## ZnHg3SSe2Te (space group Pmm2)
GGA-PBEsol results
V/N: 27.3 Å^3/atom

## CdNSe3 (space group R-3)
r2SCAN+D3(BJ) results
remark: without LO-TO splitting
highest phonon wavenumber at q = 0 (without LO–TO splitting): 676 1/cm

## Mg2Sr2SiGe (space group Pmc2_1)
HSE results
conduction-band effective mass: 0.36 mₑ

## rock-salt ZrN (space group Fm-3m), +4.5% shear strain between [001] and [110]
r²SCAN results
calculated band gap: 0.00 eV
experiment: unstrained ZrN (NaCl type, Fm-3m): band gap = 0 eV (a metal, no gap)